Task: estimate the PBEsol result for neutral antisite As on the Ga sublattice (site 2 of 2) in Al₃As₇Ga₄ (P1) (42-site supercell, all Δμ = 0 relative to the elemental phases).
Answer: energy of formation 1.9 eV

Q: What does r2SCAN give for a neutral Sr self-interstitial in AsGeRu₂Sr (I4mm) (25-site supercell, all Δμ = 0 relative to the elemental phases)?
A: The energy of formation is 4.7 eV.

Task: estimate the PBEsol result for neutral antisite Se on the Te sublattice (next to 2 Mo and 1 W) in a sheet of Mo₂Se₃Te₃W (27-site supercell, all Δμ = 0 relative to the elemental phases).
Answer: energy of formation -0.7 eV

Task: estimate the SevenNet-l3i5 (machine-learned potential) result for a neutral C interstitial in Ir₃Ti₄ (P6₃/m) (28-atom cell, Ti-rich growth conditions).
Answer: energy of formation -1.0 eV

Task: estimate the rev-vdW-DF2 result for a neutral missing vanadium atom (site 3 of 3) in Al₂C₃V₅ (R3̄m) (40-site supercell, all Δμ = 0 relative to the elemental phases) (remark: doubtful: it includes the strain energy of another functional's geometry).
Answer: energy of formation 3.3 eV

Task: estimate the r2SCAN-L result for neutral antisite Cu on the Pt sublattice (next to 3 Au, 6 Cu and 3 Pt) in Au₂Cu₄Pt₃ (C2/m) (36-site supercell, all Δμ = 0 relative to the elemental phases) (remark: doubtful: it includes the strain energy of another functional's geometry).
Answer: energy of formation -0.2 eV

Q: What does r2SCAN+D3(BJ) give for a neutral missing Cl atom in Al₂BrClTe₂ (Cm) (36-site supercell, all Δμ = 0 relative to the elemental phases)?
A: The energy of formation is 3.7 eV.

Q: What does HSE06 give for a neutral missing In atom in FrInTl₂ (P2₁/m) (32-site supercell, all Δμ = 0 relative to the elemental phases) (remark: doubtful: it includes the strain energy of another functional's geometry)?
A: The energy of formation is 0.3 eV.

Task: estimate the SevenNet-l3i5 (machine-learned potential) result for a neutral missing N atom (site 5 of 6) in Hf₇N₆Zr (Pm) (28-site supercell, all Δμ = 0 relative to the elemental phases).
Answer: energy of formation 3.2 eV

Q: What does HSE06 give for a neutral missing Te atom (next to 3 In) in AgIIn₂Te₃ (P1) (28-site supercell, all Δμ = 0 relative to the elemental phases) (remark: doubtful: it includes the strain energy of another functional's geometry)?
A: The energy of formation is 2.3 eV.

Task: estimate the SG4 result for a neutral H interstitial in N₆YZr₅ (C2/m) (36-site supercell, all Δμ = 0 relative to the elemental phases) (remark: doubtful: it includes the strain energy of another functional's geometry).
Answer: energy of formation 1.2 eV

Task: estimate the r2SCAN result for a neutral S vacancy in CdHgSTe (I212121) (32-atom cell, from the pure elements).
Answer: energy of formation 1.7 eV

Q: What does r2SCAN give for neutral antisite Zn on the Zr sublattice in Zn₃Zr₂ (P4/mbm) (30-atom cell, Zr-rich growth conditions)?
A: The energy of formation is 2.2 eV.

Task: estimate the optB88-vdW result for neutral antisite Ta on the Nb sublattice (site 2 of 3) in Nb₃P₄Ta (Cm) (24-site supercell, all Δμ = 0 relative to the elemental phases) (remark: doubtful: it includes the strain energy of another functional's geometry).
Answer: energy of formation 0.1 eV

Task: estimate the PBEsol result for neutral antisite Ge on the C sublattice in C₂Ge₇Sn (I4̄m2) (50-site supercell, all Δμ = 0 relative to the elemental phases).
Answer: energy of formation -2.7 eV

Task: estimate the r2SCAN result for a neutral P vacancy in Ru3P2 (P-3m1) (30-atom cell, P-rich).
Answer: energy of formation 4.4 eV

Task: estimate the r2SCAN result for a neutral Ga self-interstitial in As₇GaIn₇Sb (Cm) (32-site supercell, all Δμ = 0 relative to the elemental phases).
Answer: energy of formation 2.3 eV

Q: What does SevenNet-0 (machine-learned potential) give for a neutral missing Tl atom in I₄SeTl₂ (I4/mmm) (28-site supercell, all Δμ = 0 relative to the elemental phases)?
A: The energy of formation is 1.3 eV.

Task: estimate the LDA result for a neutral missing Sc atom (13-fold site) in Sc₈Se (P6̄2m) (27-atom cell, Se-rich growth conditions) (remark: doubtful: it includes the strain energy of another functional's geometry).
Answer: energy of formation 1.9 eV

Task: estimate the PET-MAD-S 1.6 (machine-learned potential) result for a neutral H interstitial in Ti6NbMoC4 (R3m) (24-atom cell, from the pure elements).
Answer: energy of formation -0.8 eV

Q: What does r2SCAN give for neutral antisite Cu on the Ni sublattice (next to 3 Al, 3 Cu and 6 Ni) in Al₄CuNi₂ (R3m) (28-site supercell, all Δμ = 0 relative to the elemental phases)?
A: The energy of formation is 0.1 eV.

Task: estimate the SevenNet-l3i5 (machine-learned potential) result for a neutral missing Co atom in As₄CoFe (P2/m) (24-site supercell, all Δμ = 0 relative to the elemental phases).
Answer: energy of formation 1.6 eV

Task: estimate the OFR2 result for a neutral H interstitial in Mo₂Ta₃ (I4/mmm) (25-atom cell, Mo-rich growth conditions) (remark: doubtful: it includes the strain energy of another functional's geometry).
Answer: energy of formation -0.3 eV

Q: What does LDA give for neutral antisite Al on the Ti sublattice in Al₃N₄Ti (I4/mmm) (40-site supercell, all Δμ = 0 relative to the elemental phases) (remark: doubtful: it includes the strain energy of another functional's geometry)?
A: The energy of formation is 0.2 eV.